Task: estimate the r2SCAN result for CuSTe2 (Cm).
Answer: mean density of states in a window of roughly ±0.2 eV centred on EF 0.252 states/eV per atom, average Fermi velocity 7.094 10⁵ m/s, Drude ħω_p (rms average over x, y and z) 3.847 eV and (ρλ)_avg over directions 27.18 10⁻¹⁶ Ω m²

Q: What does LDA give for CaCd2ZnS4 (R3m) (on the lattice of CaCd2ZnSe4)?
A: The theoretical smallest direct gap is 0.995 eV.